r²SCAN predicts that an O atom (bonded to 1 In and 2 Ga; 3.10 Å from the defect) at an O vacancy with one H 2.1 Å away (charge -1; as H on metal; the missing O was bonded to 1 In and 2 Ga; the metals nearest to the vacant site are Ga at 1.6 Å, Ga at 1.6 Å, In at 2.3 Å, Ga at 3.5 Å and Ga at 3.8 Å) in amorphous phase of In-Ga-Zn-O with 2:3:1 cation stoichiometry (remark: such values missed their lab check; a learned potential made the glass; metals trap two of the electrons, and in HSE06 such forms are almost never as stable as charge +1) has a ¹⁷O NMR quadrupolar coupling parameter C_Q of 5.74 MHz and a quadrupole asymmetry parameter η of 0.54.
LAK on r2SCAN geometries predicts that an O atom (bonded to 3 Ga; 2.65 Å from the defect) at interstitial H (charge +1; as a hydroxyl; nearest metals Ga at 2.4 Å, Ga at 2.5 Å, In at 2.5 Å, Ga at 2.7 Å and Ga at 3.3 Å) in amorphous indium-gallium oxide (1:5 In:Ga) (remark: such values missed their lab check; a learned potential made the glass) has a ¹⁷O NMR quadrupolar coupling parameter C_Q of 7.06 MHz.
LAK on r2SCAN geometries predicts that an O atom (bonded to 3 Ga and 1 Zn at 1.85 to 2.25 Å) in amorphous Ga-Zn oxide (Ga:Zn = 1:1) (defect-free, quenched sample 4) (remark: such values missed their lab check; a learned potential made the glass) has a ¹⁷O NMR quadrupolar coupling parameter C_Q of 3.57 MHz.
HSE06 on r2SCAN geometries gives an O atom (bonded to 2 Ga and 1 Zn; 3.85 Å from the defect) at two interstitial H from a split H2 (charge 0; as one H on metal and a hydroxyl; the metals nearest to either H are Ga at 1.6 Å, Ga at 2.4 Å, Ga at 2.5 Å, Zn at 2.8 Å and Ga at 3.0 Å) in amorphous Ga-Zn oxide (Ga:Zn = 5:1) (remark: such values missed their lab check; a learned potential made the glass) a ¹⁷O NMR quadrupolar coupling parameter C_Q of 5.80 MHz.
r2SCAN with semicore states gives an O atom (bonded to 3 In at 2.09 to 2.21 Å) in amorphous indium-zinc oxide (5:1 In:Zn) (defect-free, melt-quenched sample 7) (remark: such values missed their lab check; a learned potential made the glass) a ¹⁷O NMR quadrupolar coupling parameter C_Q of -2.17 MHz.
HSE06 on r2SCAN geometries gives an O atom (bonded to 3 Ga; 2.84 Å from the defect) at an O vacancy holding one H (charge -1; as H on metal; the missing O was bonded to 2 Ga and 1 Zn; nearest metals Zn at 1.8 Å, Ga at 1.8 Å, Ga at 2.4 Å, Ga at 3.0 Å and Ga at 3.2 Å) in amorphous gallium-zinc oxide (2:1 Ga:Zn) (remark: such values missed their lab check; a learned potential made the glass; it may ionize in a larger cell; metals trap two of the electrons) a ¹⁷O NMR quadrupolar coupling parameter C_Q of 5.93 MHz.
LAK on r2SCAN geometries gives an O atom (bonded to 1 Ga and 2 Zn; 3.50 Å from the defect) at an O vacancy (charge +2; the missing O was bonded to 2 Ga and 1 Zn; nearest metals Ga at 2.1 Å, Zn at 2.6 Å, Zn at 3.0 Å, Ga at 3.3 Å and Zn at 3.4 Å) in amorphous Ga-Zn oxide (Ga:Zn = 1:5) (remark: such values missed their lab check; a learned potential made the glass) a ¹⁷O NMR quadrupolar coupling parameter C_Q of 5.03 MHz.
r²SCAN gives an O atom (bonded to 2 In and 1 Ga; 3.35 Å from the defect) at an O vacancy (charge 0; the missing O was bonded to 4 In; nearest metals In at 1.6 Å, In at 1.9 Å, In at 2.0 Å, In at 2.7 Å and In at 3.6 Å) in amorphous In-Ga-Zn oxide (In:Ga:Zn = 4:1:1) (remark: such values missed their lab check; a learned potential made the glass) a ¹⁷O NMR quadrupolar coupling parameter C_Q of 5.82 MHz and a quadrupole asymmetry parameter η of 0.13.
HSE06 on r2SCAN geometries predicts that an O atom (bonded to 1 In, 1 Ga and 1 Zn; 3.04 Å from the defect) at an O vacancy holding one H (charge -1; as H on metal; the missing O was bonded to 2 In and 2 Zn; nearest metals Zn at 1.5 Å, In at 1.7 Å, Zn at 2.1 Å, In at 2.5 Å and In at 3.5 Å) in amorphous In-Ga-Zn oxide (In:Ga:Zn = 2:1:3) (remark: such values missed their lab check; a learned potential made the glass; it may ionize in a larger cell; metals trap two of the electrons, and in HSE06 such forms are almost never as stable as charge +1; the sign means little, as η is near 1) has a ¹⁷O NMR quadrupolar coupling parameter C_Q of 4.86 MHz.
r²SCAN gives an O atom (bonded to 2 In and 1 Zn; 2.64 Å from the defect) at an O vacancy holding two H (charge 0; as two H on metals; the missing O was bonded to 3 In and 1 Zn; nearest metals In at 1.7 Å, Zn at 2.3 Å, In at 2.4 Å, In at 2.7 Å and In at 3.6 Å) in amorphous indium-zinc oxide (1:3 In:Zn) (remark: such values missed their lab check; a learned potential made the glass) a ¹⁷O NMR quadrupolar coupling parameter C_Q of -2.95 MHz and a quadrupole asymmetry parameter η of 0.82.
HSE06 on r2SCAN geometries predicts that an O atom (bonded to 2 In, 1 Ga and 1 Zn; to 2 In and 1 Ga without the defect; 3.69 Å from the defect) at an O vacancy holding one H (charge +1; as H on metal; the missing O was bonded to 2 Ga and 1 Zn; nearest metals Ga at 1.7 Å, Zn at 2.2 Å, Ga at 2.9 Å, Ga at 3.0 Å and Zn at 3.3 Å) in amorphous phase of In-Ga-Zn-O with 1:2:1 cation stoichiometry (remark: such values missed their lab check; a learned potential made the glass; includes a lasting rearrangement of the glass) has a ¹⁷O NMR quadrupolar coupling parameter C_Q of 2.75 MHz.
LAK on r2SCAN geometries gives an O atom (bonded to 1 In and 2 Ga at 1.84 to 2.20 Å) in amorphous phase of In-Ga-Zn-O with 1:4:1 cation stoichiometry (defect-free, melt-quenched sample 7) (remark: such values missed their lab check; a learned potential made the glass) a ¹⁷O NMR quadrupolar coupling parameter C_Q of 4.95 MHz.
r²SCAN predicts that an O atom (bonded to 1 In and 2 Ga; 2.68 Å from the defect) at interstitial H (charge -1; as H on metal; nearest metals Ga at 1.6 Å, Ga at 2.2 Å, Ga at 2.6 Å, In at 2.8 Å and Ga at 3.1 Å) in amorphous indium-gallium oxide (1:2 In:Ga) (remark: such values missed their lab check; a learned potential made the glass; usually not the lowest form at this charge) has a ¹⁷O NMR quadrupolar coupling parameter C_Q of 5.05 MHz and a quadrupole asymmetry parameter η of 0.26.
HSE06 on r2SCAN geometries gives an O atom (bonded to 2 In and 1 Ga; 2.93 Å from the defect) at interstitial H (charge -1; as H on metal; nearest metals Ga at 1.7 Å, In at 1.8 Å, Ga at 2.7 Å, In at 3.1 Å and Ga at 3.3 Å) in amorphous indium-gallium oxide (1:1 In:Ga) (remark: such values missed their lab check; a learned potential made the glass; usually not the lowest form at this charge; includes a lasting rearrangement of the glass) a ¹⁷O NMR quadrupolar coupling parameter C_Q of 6.18 MHz.
LAK on r2SCAN geometries gives an O atom (bonded to 3 In; 3.76 Å from the defect) at interstitial H (charge +1; as a hydroxyl; nearest metals In at 2.5 Å, In at 2.5 Å, In at 2.8 Å, In at 3.0 Å and In at 3.1 Å) in amorphous In-Ga oxide (In:Ga = 2:1) (remark: such values missed their lab check; a learned potential made the glass) a ¹⁷O NMR quadrupolar coupling parameter C_Q of 5.25 MHz.
r²SCAN predicts that an O atom (bonded to 3 In and 1 Ga; 3.91 Å from the defect) at interstitial H (charge -1; as H on metal; nearest metals In at 1.7 Å, Ga at 2.4 Å, Ga at 2.9 Å, In at 2.9 Å and In at 3.2 Å) in amorphous phase of In-Ga-Zn-O with 3:1:1 cation stoichiometry (remark: such values missed their lab check; a learned potential made the glass; usually not the lowest form at this charge) has a ¹⁷O NMR quadrupolar coupling parameter C_Q of 1.11 MHz and a quadrupole asymmetry parameter η of 0.83.
HSE06 on r2SCAN geometries gives an O atom (bonded to 4 Zn; 2.78 Å from the defect) at an O vacancy (charge +2; the missing O was bonded to 2 In and 2 Zn; nearest metals Zn at 2.2 Å, Zn at 2.7 Å, In at 2.8 Å, In at 3.0 Å and Zn at 3.1 Å) in amorphous indium-zinc oxide (1:2 In:Zn) (remark: such values missed their lab check; a learned potential made the glass) a ¹⁷O NMR quadrupolar coupling parameter C_Q of 3.52 MHz.
r2SCAN with semicore states predicts that an O atom (bonded to 4 Zn at 1.97 to 2.16 Å) in amorphous indium-zinc oxide (1:5 In:Zn) (defect-free, melt-quenched sample 4) (remark: such values missed their lab check; a learned potential made the glass) has a ¹⁷O NMR quadrupolar coupling parameter C_Q of -1.77 MHz.
LAK on r2SCAN geometries predicts that an O atom (bonded to 2 In and 1 Zn; 3.67 Å from the defect) at an O vacancy with one H 4.0 Å away (charge -1; as H on metal; the missing O was bonded to 1 In, 1 Ga and 1 Zn; the metals nearest to the vacant site are Ga at 1.4 Å, In at 1.7 Å, Zn at 2.2 Å, Zn at 3.3 Å and In at 3.5 Å) in amorphous InGaZnO4 (remark: such values missed their lab check; a learned potential made the glass; metals trap two of the electrons, and in HSE06 such forms are almost never as stable as charge +1) has a ¹⁷O NMR quadrupolar coupling parameter C_Q of 4.25 MHz.
LAK on r2SCAN geometries predicts that an O atom (bonded to 2 Ga and 2 Zn; 3.34 Å from the defect) at an O vacancy with one H 3.8 Å away (charge -1; as H on metal; the missing O was bonded to 3 Ga; the metals nearest to the vacant site are Ga at 1.4 Å, In at 2.1 Å, Zn at 2.4 Å, Ga at 3.3 Å and Ga at 3.4 Å) in amorphous phase of In-Ga-Zn-O with 1:3:2 cation stoichiometry (remark: such values missed their lab check; a learned potential made the glass; metals trap two of the electrons, and in HSE06 such forms are almost never as stable as charge +1) has a ¹⁷O NMR quadrupolar coupling parameter C_Q of 3.21 MHz.
r²SCAN gives an O atom (bonded to 2 In and 2 Zn; 2.55 Å from the defect) at an O vacancy (charge 0; the missing O was bonded to 4 In; nearest metals In at 1.4 Å, In at 2.0 Å, In at 2.4 Å, In at 2.8 Å and Zn at 3.7 Å) in amorphous indium-zinc oxide (2:1 In:Zn) (remark: such values missed their lab check; a learned potential made the glass) a ¹⁷O NMR quadrupolar coupling parameter C_Q of 2.77 MHz and a quadrupole asymmetry parameter η of 0.24.
r2SCAN with semicore states predicts that an O atom (bonded to 3 Ga at 1.84 to 2.01 Å) in glassy Ga2O3 (defect-free, melt-quenched sample 7) (remark: such values missed their lab check; a learned potential made the glass) has a ¹⁷O NMR quadrupolar coupling parameter C_Q of 6.70 MHz.
HSE06 on r2SCAN geometries gives an O atom (bonded to 1 Ga and 2 Zn; 3.22 Å from the defect) at an O vacancy holding one H (charge +1; as H on metal; the missing O was bonded to 1 Ga and 3 Zn; nearest metals Zn at 1.8 Å, Zn at 1.9 Å, Zn at 2.8 Å, Ga at 3.0 Å and Zn at 3.2 Å) in amorphous gallium-zinc oxide (1:2 Ga:Zn) (remark: such values missed their lab check; a learned potential made the glass; includes a lasting rearrangement of the glass) a ¹⁷O NMR quadrupolar coupling parameter C_Q of -3.49 MHz.
r2SCAN with semicore states predicts that an O atom (bonded to 3 In and 1 Zn at 2.09 to 2.39 Å) in amorphous In-Ga-Zn oxide (In:Ga:Zn = 3:2:1) (defect-free, quenched sample 6) (remark: such values missed their lab check; a learned potential made the glass; the sign means little, as η is near 1) has a ¹⁷O NMR quadrupolar coupling parameter C_Q of -2.51 MHz.
r2SCAN with semicore states gives an O atom (bonded to 1 In and 3 Zn at 1.93 to 2.11 Å) (the lower in coupling of 2 such) in amorphous In-Zn oxide (In:Zn = 1:1) (defect-free, quenched sample 5) (remark: such values missed their lab check; a learned potential made the glass) a ¹⁷O NMR quadrupolar coupling parameter C_Q of -1.64 MHz.
HSE06 on r2SCAN geometries predicts that an O atom (bonded to 2 In, 1 Ga and 1 Zn; 3.68 Å from the defect) at an O vacancy with one H 2.5 Å away (charge -1; as H on metal; the missing O was bonded to 3 In and 1 Zn; the metals nearest to the vacant site are In at 1.6 Å, In at 1.8 Å, Zn at 2.7 Å, In at 2.7 Å and In at 3.3 Å) in amorphous In-Ga-Zn oxide (In:Ga:Zn = 5:1:3) (remark: such values missed their lab check; a learned potential made the glass; metals trap two of the electrons, and in HSE06 such forms are almost never as stable as charge +1) has a ¹⁷O NMR quadrupolar coupling parameter C_Q of 1.71 MHz.
HSE06 on r2SCAN geometries predicts that an O atom (bonded to 2 Ga and 2 Zn; 3.00 Å from the defect) at an O vacancy holding one H (charge -1; as H on metal; the missing O was bonded to 1 In, 1 Ga and 2 Zn; nearest metals Zn at 1.9 Å, Zn at 2.0 Å, Ga at 2.0 Å, In at 2.2 Å and Zn at 2.8 Å) in amorphous In-Ga-Zn oxide (In:Ga:Zn = 1:3:6) (remark: such values missed their lab check; a learned potential made the glass; it may ionize in a larger cell; metals trap two of the electrons, and in HSE06 such forms are almost never as stable as charge +1) has a ¹⁷O NMR quadrupolar coupling parameter C_Q of 3.89 MHz.